Computed values

Formula	Symmetry	System	Functional	Remark	Result
amorphous gallium zinc oxide with an atomic Ga:Zn ratio of 2:1	-	O atom (bonded to 2 Ga and 1 Zn; 3.32 Å from the defect) at an O vacancy (charge +2; the missing O was bonded to 2 Ga and 2 Zn; nearest metals Ga at 2.1 Å, Ga at 2.3 Å, Zn at 2.4 Å, Zn at 2.7 Å and Ga at 3.6 Å)	DFT-r2SCAN	such values missed their lab check; a learned potential made the glass	¹⁷O quadrupole coupling C_Q (eQV_zz/h) 4.38 MHz; asymmetry ηQ of the quadrupole coupling tensor 0.19
gaseous Ru(N2)	-	name: (dinitrogen)ruthenium	binary-encounter-Bethe (BEB) theory on G0W0 levels//ωB97X-D3(BJ)	not checked against measurements	Maxwell-averaged electron ionisation rate coefficient ⟨σv⟩ at Te = 2 eV 1.7e-15 m³/s; Maxwell-averaged electron ionisation rate coefficient ⟨σv⟩ at Te = 3 eV 7.9e-15 m³/s; Maxwell-averaged electron ionisation rate coefficient ⟨σv⟩ at Te = 5 eV 3.2e-14 m³/s; Maxwell-averaged electron ionisation rate coefficient ⟨σv⟩ at Te = 10 eV 1.1e-13 m³/s
elementary step COOH(ad) → CO(ad) + OH(ad) on HfSi(210) terminated by Si atoms (axis order b < c < a)	-	-	rev-vdW-DF2	not checked against measurements	reaction energy relative to isolated adsorbed species, without coadsorbate interactions -1.02 eV
additional Ar atom in a-Ta4N5	-	in one cell, at the highest saddle of the easiest endless path, with nearby atoms Ta 2.41, N 2.42, N 2.46, N 2.46, Ta 2.47, N 2.49, N 2.60, N 2.65, Ta 2.79, Ta 2.85, Ta 2.88, Ta 3.06 Å away, without zero-point energy	DFT-r2SCAN	not checked against measurements; a cell of the glass isn't fully settled; the settled glass's own saddles weren't calculated, which makes the barrier unsure; a most stable site has a host atom moved to another place, and a lower one may have been missed; for H in metallic glasses such barriers are mostly above the measured ones; a learned potential made the glass	activation energy for diffusion 6.07 eV
4H-SiC	P63mc	phosphorus–vacancy complex (P(Si)–V(Si)), on the hexagonal site of Si and the quasi-cubic site of Si, net spin 3 μB at charge 0 and 2 μB at charge -1, in a metastable form at charge -1	DFT-r2SCAN	the spin is unsure; this method missed its lab check	acceptor ionization energy (−/0) 1.44 eV; Ec − ε(−/0) 1.17 eV
non-crystalline In–Ga–Zn oxide with [In]:[Ga]:[Zn] = 3:2:1	-	O atom (neighbours Ga at 1.81 Å (which has 4 O), In at 2.07 Å (5 O), In at 2.13 Å (6 O); 3.73 Å from the defect) at an O vacancy (charge 0; the missing O was bonded to 2 In, 1 Ga and 1 Zn; nearest metals Ga at 1.5 Å, In at 2.1 Å, In at 2.6 Å, Zn at 2.9 Å and Zn at 3.0 Å)	DFT-r2SCAN	not checked against measurements; a learned potential made the glass; with the core hole its sign may differ	O 1s BE shift (initial state only) vs. mean O BE of the defect-free film -0.27 eV; initial-state ΔBE(O 1s) vs. the same atom without the defect -0.42 eV
am-InGaZnO4	-	In atom (neighbours O at 2.00, 2.13 and 2.15 Å; H at 1.73 Å; nearest metal Zn at 3.29 Å; 1.73 Å from the defect) at an O vacancy with one H 3.5 Å away (charge -1; as H on metal; the missing O was bonded to 3 In and 1 Zn; the metals nearest to the vacant site are Zn at 1.5 Å, Zn at 1.7 Å, Zn at 1.8 Å, Zn at 2.4 Å and Zn at 3.2 Å)	HSE06 on r2SCAN geometries	such values missed their lab check, which had only other elements; a learned potential made the glass; metals trap two of the electrons, and in HSE06 such forms are almost never as stable as charge +1; includes a lasting rearrangement of the glass	C_Q(¹¹⁵In) -434 MHz; asymmetry ηQ of the quadrupole coupling tensor 0.24
α-cristobalite SiO2(101) surface with 4.9 single silanol groups/nm²	-	reaction O-SiCl3* + N2H4 → O-SiCl2(NHNH2)* + HCl (co-reactant's ligand exchange; following O-H* + SiCl4 → O-SiCl3* + HCl; the grafted Si is bonded to one O of the surface), 1.63 nm² cell	r2SCAN+rVV10	this method missed its lab check on barriers; a lower path may exist	intrinsic activation energy (adsorbed state to transition state) 0.70 eV; transition-state energy relative to the separated reactants -0.32 eV; reverse barrier from the adsorbed products 0.13 eV; effective barrier with desorption included (largest climb from any state to a later one along the reaction path) 1.03 eV
HfSiO4 in non-crystalline form	-	reaction Si-O + H2S → Si-SH + H-O of one molecule with one Si-O bond, at one 1.61 Å bond picked for a low transition state and for a low product, with the attacked Si bonded to 4 O, and the leaving O to 1 Si and 1 Hf at an angle of 137° to the bond	rev-vdW-DF2 on r2SCAN+rVV10 geometries	barely checked against measurements; a learned potential made the glass; other bonds change too; probably about 0.2 eV too low, to judge by coupled cluster on molecules; the search is unsure in glasses with a metal; the highest of 2 saddles; the attacked bond doesn't fully break; a higher saddle may lie on the way	saddle-point energy (isolated molecule + pristine glass taken as zero) 0.09 eV
S adsorbed on clean Si(100)-p(2×2) with tilted dimers, 3.4 atoms/nm²	-	removal of one surface atom as SiS(g), 1.18 nm² cell	r2SCAN+rVV10	not checked against measurements; a rebuilt layer, which a real surface needn't reach; an upper bound	removal energy at the easiest site found, with any ligands taken from the surface 4.20 eV
the aqueous cleavage of the Ta-O bond of TaO(OH)2-OTaO(OH)2 (a cluster model of Ta2O5) by acetic acid	-	3 further explicit waters, etchant at 1 mol/L, a path on which the metal first binds the new group	ωB97M-V/C-PCM//B3LYP-D4	this method missed its lab check; includes the metal's uptake of water; the metal may hold too few waters; forms with a further bridge, which can be much lower, were left out	complexation free energy at 25 °C (reactant complex minus separated reactants) -107.5 kJ mol⁻¹; Gibbs energy ΔG at 25 °C of the third intermediate referenced to the separated reactants (uncleaved bond, new ligand other than water at the metal centre) -88.1 kJ mol⁻¹
bare (010) face of beta-phase Ga2O3	-	reaction Ga* + 3 HCl(g) + THF(g) → Ga vacancy holding 3 H + GaCl3(THF)(g) at a top Ga atom (originally bonded to 3 O), 1.37 nm² cell	r2SCAN+rVV10	not checked against measurements; the surface is metastable, as it has a lower form	overall reaction energy per atom removed -5.22 eV
capacitor at V = 0 (film: wurtzite Al0.67Sc0.33N (0001), both electrodes: TiN (111) with Ti termination)	-	8 cation planes thick, ordered alloy with zigzag chains of the rarer cation, rock-salt TiN strained to fit the film, single domain, with Si in place of all the outermost cations at its top interface	RPBE on r2SCAN+rVV10 geometries	not checked against measurements; the electrode is strained by up to 5.6%; an interface reacted	Eup − E_down per unit area -1.14 J/m²
bare Ti(0001)	-	ordered monolayer of the phosphonic acid C4H11O3P (R-PO(OH)2 → RPO3H* + ½ H2, R = butyl), 3.37 molecules per nm², 1 per cell	rev-vdW-DF2	this kind of calculation missed its lab check; r2SCAN+rVV10's magnetism here may be an artefact; such tilts were far too large; a packing that reacted further is lower, so the layer may not last; without spin, though the layer may be magnetic	angle between the chain axis and the surface normal 51 degrees
reaction Ru(chd)(CO)3* → Ru(cyclo[CH2CHCHCHCHCH])(CO)3* + H* on Al-terminated RuAl(100) precovered with 22.3 Ru per nm²	-	1.61 nm² cell, chd: 1,3-cyclohexadiene	harmonic transition-state theory on optB88-vdW//rev-vdW-DF2	the same calculation in rev-vdW-DF2 missed its lab check on clean surfaces' barriers; the surface itself rearranges; the layer rearranges into a higher form than its reference, and a lower one may exist; an adsorbate's ring lies on the surface, and has nearly left its metal; it may split as it lands; the program warned about an electronic state; the search may have missed a lower arrangement of the layer; may be too fast, as any rise to the separated fragments isn't counted; further bonds break past the saddle	log10 of the forward rate coefficient in s⁻¹ at 200 °C 10.3; log10 of the forward rate coefficient in s⁻¹ at 300 °C 10.7; log10 of the forward rate coefficient in s⁻¹ at 400 °C 11.0
a shorted capacitor of polar (Pca21) ZrO2 (001) between Ti(0001) electrodes	-	8 cation planes thick, hcp Ti strained to fit the film, abrupt single-domain model, polarization counted from cubic fluorite	r2SCAN+rVV10	this method missed its lab check; includes any change in the interface's bonding	change in electron Schottky barrier height on polarization reversal (P away from minus toward the electrode) 0.33 eV; effective screening length 0.029 Å
Ti2N	P42/mnm	anti-rutile-type structure, in shear on (010) along [001], other stresses relaxed	RPBE	not checked against measurements	engineering shear strain at peak shear stress 17.5 %
first intermediate in the aqueous cleavage of the Si-N bond of Si(OSiH3)2(NH2)-NHSiH3 (a cluster model of silicon oxynitride) by HF with HCl	-	3 further explicit waters, etchant at 1 mol/L, its parts already together, associative path; at this point: adduct	ωB97M-V/SMD//B3LYP-D4	-	Si–N(leaving group) Wiberg bond index 0.80; IAO partial charge of the central Si 1.83 e; charge of the departing N atom in the intrinsic atomic orbital basis -1.18 e; Wiberg bond index of the newly formed Si–F bond 0.47
alpha-Al2O3	R-3c	carbon–hafnium complex (C(O)–Hf(Al)), charge 0, C1 symmetry	DFT-r2SCAN	-	mean separation of the defect's carbon atom from 2 neighbouring aluminum atoms 1.917 Å; total spin magnetic moment 1 Bohr magnetons
amorphous gallium zinc oxide with an atomic Ga:Zn ratio of 1:5	-	O atom (neighbours Ga at 1.86 Å (which has 5 O), Ga at 1.90 Å (4 O), Zn at 2.04 Å (4 O), Zn at 2.17 Å (4 O)), defect-free, quenched sample 6, 1 eV broadening, energy scale calibrated to ZnO's measured peak	r2SCAN with a full core hole	not checked against measurements; a learned potential made the glass	absolute height of the 1st of 3 peaks in the oxygen K-edge absorption spectrum 1.43 Mb; oxygen K-edge photoabsorption cross section at peak 2 of 3 0.55 Mb; O K-edge XANES peak cross-section (peak 3 of 3) 0.52 Mb
hydroxylated monoclinic HfO2(001), with 7.6 bridging OH per nm²	-	band of the O-H stretch of OH bonded to two Hf (one mode per cell) at the reacting site after the step O-H* + MoO2Cl2 → O-MoO2Cl* + HCl, 1.1 nm² cell	r2SCAN+rVV10	such values missed their lab check in r2SCAN+rVV10; the product may have lower forms	ω_harm 3833 1/cm; 0→1 transition wavenumber (Morse oscillator estimate) 3646 1/cm; ω_harm (D in place of H) 2791 1/cm
CH2CCC(ads) on CoSi2(110) with Co/Si termination	-	-	RPBE//rev-vdW-DF2	the same calculation in rev-vdW-DF2 missed its lab check	ΔE_form (ref. CH4(g) and H2(g)) 6.72 eV
3rd TS of Ta-O scission in Ta2O5 wet etching (etchant H3PO4, water solvent, cluster model TaO(OH)2-OTaO(OH)2)	-	3 further explicit waters, etchant at 1 mol/L, a path on which the metal first binds the new group; at this point: Ta-O breaks	B3LYP-D4/C-PCM	-	imag. freq. (abs. value) 96 1/cm
individual Nb atom on a free-standing 1H-WS2 monolayer in which O occupies one S site of the upper S plane	-	-	r2SCAN+rVV10	not checked against measurements; a trap on the path costs more to leave; from below, a trap on the path costs more to leave; assumes that the spin changes freely	energy barrier for penetration through the sheet from above, measured from the landing site 3.10 eV; ΔE‡ for upward passage through the sheet, relative to the landing site on the lower face 2.65 eV
Sn-substitutional Si in freestanding ML SnO	-	-	DFT-HSE06	an unsure charge correction; such values missed their lab check	ε(+/2+) − Ev 1.66 eV; Ec − ε(+/2+) 2.33 eV; CTL (+2/+1) w.r.t. vacuum -4.44 eV
(0001) surface of β-Si3N4 terminated by OH (6.0 nm⁻²) and NH (6.0 nm⁻²)	-	etch step (*N)Si(OH)3 + H2O(g) → *NH + Si(OH)4(g) (H2O breaking the last Si-N back bond, with a neighbouring group of the surface as the proton's relay; once the site has reacted with 2 H2O), 1.50 nm² cell	r2SCAN+rVV10	the reference surface relaxed to a lower form; the surface is metastable, as it has a lower form	N-H bond length of the shorter new bond in the product structure 1.01 Å; product N-H bond length, longer of two newly formed bonds 1.01 Å
polar orthorhombic (Pca21) HfO2 with S on 1.56% of the anion sites	-	stress-free, Hf32O63S cell	DFT-r2SCAN	not checked against measurements	a lattice parameter 5.264 Å; lattice constant b 5.049 Å; c 5.068 Å
interstitial hydrogen just below the rhodium (100) surface	-	the most weakly bound atom of an adsorbed layer of 15.5 H atoms/nm² (9 per cell), with the others left on the surface, most stable site up to 2.15 Å deep	rev-vdW-DF2	-	signed vertical distance of H above the clean slab's top atoms -1.81 Å; H–Rh nearest-neighbour distance 1.93 Å; d(H–H) to the nearest other atom of the adlayer 3.32 Å; H Bader charge -0.05 e
initially clean ZrN(100) with 2.4 nm⁻² N exchanged for O	-	reaction N(surface) + 1/2 O2(g) → O(surface) + 1/2 N2(g), 0.84 nm² cell	rev-vdW-DF2//r2SCAN+rVV10	not checked against measurements	average ΔE of reaction over the coverage range from zero to the present coverage -1.91 eV
NH2/OH/NH-terminated a-Si2N2O (1.7, 3.4 and 3.4 groups/nm², respectively)	-	etch step (*N)(*O)2Si(NH2) + HF(g) → (*N)(*O)SiF(NH2) + *OH (HF breaking the Si-O back bond, with a neighbouring group of the surface as the proton's relay), at the Si that starts bonded to O at 1.63, O at 1.64, N at 1.71 and N at 1.72 Å, whose 1.63 Å bond breaks, 1.18 nm² cell	r2SCAN+rVV10	its edge-sharing tetrahedra may be unusually reactive; one patch of a glass that a learned potential made; one site of one small amorphous model; the surface is metastable, as it has a lower form	zero-point energy correction to the reaction energy relative to the separated reactants 0.11 eV
clean C54-TiSi2(001)	-	surface Ti atom (bonded to 8 Si, and to C of the adsorbate; level with the adsorbate-free surface's top heavy atom) beside reacted SiMe3F (split into C3H9Si (on Si and Ti) and F (on Ti)), coverage 0.64 per nm²	PBEsol ΔSCF on r2SCAN+rVV10 geometries	its lab check passed, but had no case like this; the thin slab distorts; the surface is metastable, as it has a lower form; other products may be lower	Ti 2p3/2 BE shift from the substrate signal 0.52 eV
LaAlO3 in non-crystalline form	-	one Ne atom, at one cell's lowest site, centred 2.5 Å from the nearest atom of the undisturbed glass, closest contact Ne to O 2.64 Å	r2SCAN+rVV10	not checked against measurements; a learned potential made the glass; a structure isn't fully relaxed; a lower site may be missing	solution energy E_sol (gas-phase reference, negative = bound) 0.28 eV; ZPE correction to the solution energy 0.03 eV